Calculations on GaCl (Cmcm) (+0.8% uniaxial strain along [001]) with HSE06+D3(BJ) (remark: doubtful: it relaxed to a cell whose proportions differ from the given one's by over 8%) yield an atomic volume of 25.2 Å3/atom.
Calculations on SiGe3O8 (P-4) ((001)-plane biaxial strain: +2.4%) with DFT-HSE06 yield an atomic volume of 16.6 Å3/atom.